Computed values

We ran HSE on Ti4O7 (space group P1) and found that its theoretical minimum direct band gap is 1.25 eV.
When orthorhombic PaSc2Fe2 (space group Immm) is calculated with r²SCAN, the orbital-resolved DOS at E_F for Pa 6d (eV⁻¹ per Pa atom) is 0.40, the orbital-resolved DOS at E_F for Pa 5f (eV⁻¹ per Pa atom) is 0.33, the orbital-resolved DOS at E_F for Sc 3d (eV⁻¹ per Sc atom) is 0.46 and the orbital-resolved DOS at E_F for Fe 3d (eV⁻¹ per Fe atom) is 0.46.
When Ba2NiIr (space group R3m) is calculated with r²SCAN+rVV10, the total spin magnetic moment with spin-orbit coupling is 0.68 μB per formula unit.
When rhombohedral GdCuO2 (space group R-3m) is calculated with r²SCAN, the Cu NQCC (absolute value) is 48.3 MHz, the highest ν_NQR(Cu) is 24.1 MHz, the electric field gradient V_zz at O is 4.65 ×10²¹ V/m², the EFG asymmetry (O) is 0.00, the O NQCC (absolute value) is 2.88 MHz and the highest ν_NQR(O) is 0.863 MHz.
We ran r²SCAN on hexagonal ZrNbB4 (space group P6/mmm) and found that its ε″ (interband, 0.5 eV) is 25, its ε″ (interband, 0.75 eV) is 29, its ε″ (interband, 1 eV) is 35, its ε″ (interband, 1.25 eV) is 23, its ε″ (interband, 1.5 eV) is 20 and its ε″ (interband, 2 eV) is 14.
When orthorhombic LiNiIrO4 (space group Imma) is calculated with r²SCAN+U shifted to the HSE06 gap, the refractive index extrapolated to infinite wavelength is 2.97, the ε_inf is 8.80, the refractive index n (λ = 589 nm) is 2.14, the double refraction at long wavelengths is 1.027, the refractive-index anisotropy at 589 nm is 0.686 and the optical absorption edge at 1 μm⁻¹ (direct transitions only) is 0.78 eV.
When HfPd5Zn4 (space group P4/mmm) is calculated with r²SCAN, the electric field gradient V_zz at Hf is -9.72 ×10²¹ V/m², the EFG asymmetry (Hf) is 0.00, the Hf NQCC (absolute value) is 792 MHz and the highest ν_NQR(Hf) is 170 MHz.
When tetragonal Mg2In5 (space group P4/mbm) is calculated with r²SCAN, the L* (CIELAB colour) is 95, the CIELAB a* is -2, the colour coordinate b* is 3 and the chroma C* is 4.
When monoclinic Sr8PtIn2 (space group C2/m) is calculated with r²SCAN, the occupation n_5d per Pt atom is 9.5, the occupied Pt 5d band center relative to the Fermi level is -2.70 eV, the occupation n_5s per In atom is 1.7, the occupied In 5s band center relative to the Fermi level is -5.04 eV, the occupation n_5p per In atom is 3.7 and the occupied In 5p band center relative to the Fermi level is -0.91 eV.
When orthorhombic LiBaAgS2 (space group Cmme) is calculated with r²SCAN shifted to the HSE06 gap, the refractive index along the a axis at 589 nm is 2.54, the b-axis refractive index at 589 nm is 2.53 and the RI at 589 nm (along c) is 2.48.
When trigonal TiV8Mo3 (space group P3m1) is calculated with r²SCAN, the electric field gradient V_zz at Ti is 0.80 ×10²¹ V/m², the EFG asymmetry (Ti) is 0.00, the Ti NQCC (absolute value) is 4.78 MHz and the highest ν_NQR(Ti) is 1.02 MHz.
We ran r²SCAN on tetragonal HoCo2B2 (space group I4/mmm) and found that its ħω_p (intraband, unscreened) is 4.48 eV, its minimum unscreened plasma energy over polarizations is 4.00 eV, its position of the lowest plasmon resonance is 14.77 eV, its opaque-surface solar absorptance α_sol is 47 %, its luminous transmittance of a 10 nm thick film is 31 % and its hyperbolic bandwidth is 0.00 eV.
When orthorhombic Lu5Re2C7 (space group Cmmm) is calculated with r²SCAN, the L* (CIELAB colour) is 70, the CIELAB a* is 3, the colour coordinate b* is -4 and the chroma C* is 5.
When tetragonal Sr4ZrTi3O12 (space group P4/mmm) is calculated with r²SCAN, the shortest Ti–O bond length is 1.92 Å, the shortest Zr–O bond length is 1.99 Å and the shortest Sr–O bond length is 2.75 Å.
We ran r²SCAN on monoclinic Sc3CSeF (space group P21/m) and found that its ΔH_f is -1.84 eV per atom.
We ran r²SCAN on orthorhombic Al2SnO4 (space group Ama2) and found that its elastic stiffness C11 is 138 GPa, its elastic stiffness C12 is 43.1 GPa, its elastic stiffness C13 is 38.2 GPa, its elastic stiffness C22 is 112 GPa, its elastic stiffness C23 is 18.6 GPa and its elastic stiffness C33 is 144 GPa.